First-principles data

Formula & Symmetry & Case & Theory & Remark & Result \\
\hline
ErZr3Hg4 & Im-3m & - & DFT-r2SCAN & 4f moments left out & total magnetic moment per atom 0.0 Bohr magnetons per atom \\
sodium nickel oxide NaNi$_2$O$_4$ & P2$_1$/m & temperature: 300 & Boltzmann equation in PET-OMat, on a structure that the potential relaxed and DFT didn't & - & MLIP-BTE ⟨κ$_{lat}$⟩ at 300 K 9.72 W/(m·K); highest principal lattice thermal conductivity at 300 K from the Peierls–Boltzmann equation with a machine-learned force field 15.81 W/(m·K); LTC in the most thermally resistive direction at 300 K from the phonon Boltzmann equation with MLIP force constants 2.59 W/(m·K); lattice thermal conductivity anisotropy ratio κ$_{max}$/κ$_{min}$ at 300 K (BTE, machine-learned potential) 6.10; mean lattice contribution to the thermal conductivity at 300 K with all elements monoisotopic (Boltzmann equation, machine-learnt potential) 9.89 W/(m·K); MLIP-BTE average phonon linewidth normalized by frequency at 300 K 1.41 % \\
titanium vanadium carbide TiV$_4$C$_4$ & C2/m & spin-orbit: if heavy & DFT-r2SCAN & - & α²F-weighted log-average phonon energy from r2SCAN, including any correction for SOC 36.8 meV; λ$_{ep}$⟨(ħω)²⟩ in r²SCAN, including any correction for spin–orbit coupling 661 meV² \\
magnesium zirconium aluminum boride Mg$_2$ZrAlB$_8$ & P6/mmm & - & DFT-r2SCAN & - & ΔE$_f$ -0.4 eV atom⁻¹ \\
barium scandium iridium oxide Ba$_3$Sc$_2$Ir$_2$O$_{12}$ & Pn$\bar{3}$m & - & DFT-r2SCAN & - & total magnetic moment per atom 0.0 Bohr magnetons per atom \\
K$_3$Na$_3$MgMn$_{12}$Ga$_4$As$_{12}$Te$_4$ & P$\bar{3}$m1 & - & DFT-r2SCAN & - & energy of the lowest non-ferromagnetic order relative to the ferromagnetic state -278 meV per magnetic atom \\
LuMgHgAuS$_4$ & P2/m & - & HSEsol & - & ΔE$_f$ -1.2 eV atom⁻¹ \\
Ba$_3$MgTe$_2$S$_3$(21$\bar{3}$0) surface & P6$_3$/m & - & r2SCAN+rVV10 & - & surface energy per unit area 0.5 J/m^2 \\
hafnium molybdenum carbide HfMoC$_2$ & R$\bar{3}$m & - & DFT-r2SCAN & - & mean atomic volume 11 Å3/atom \\
calcium-intercalated graphite (CaC$_6$) & - & - & anisotropic Eliashberg theory in r2SCAN & - & r2SCAN superconducting critical temperature from the anisotropic Eliashberg equations with any spin–orbit coupling (SOC) correction applied 14.6 K \\
KB4N4 & P-6m2 & - & r2SCAN+rVV10 & - & ΔE$_f$ -1.2 eV atom⁻¹ \\
Bi$_3$SiS$_6$ & Cmc2$_1$ & - & r2SCAN+rVV10 & - & mean imaginary relative permittivity ε″ due to interband transitions in the 800–2500 nm range 7.7; volume-normalized absorption cross-section of a small spherical particle in water, averaged over λ = 700–1350 nm 6.6 μm² per μm³; volume-normalized absorption cross-section of a small spherical particle in water, averaged over λ = 400–700 nm 4.3 μm² per μm³ \\